First-principles data

[r²SCAN] monoclinic HfO2 (-111) slab, initially bare and then modified by exchanging O for 2 Br (5.3 per nm²), recoil ejection of HfBr2 from the surface, kick along the outward normal to the group HfBr2 as a whole, which has 3 Hf-Br and 1 Hf-O bonds to the surface and whose Hf lies 2.07 Å below the highest atom, 1.31 nm² cell at 0 K: mean length of its Hf-Br bonds to the surface before the kick = 3.00 Å, d(Hf–O) for the bond to the surface before the kick = 1.90 Å, mean r(Hf-Br) in the group before the kick = 2.50 Å, Q_Bader(group) before recoil = 1.13 e, Bader effective charge of the struck hafnium atom before momentum transfer = 2.30 e, average Bader charge on the bonded Br neighbours prior to recoil = -0.62 e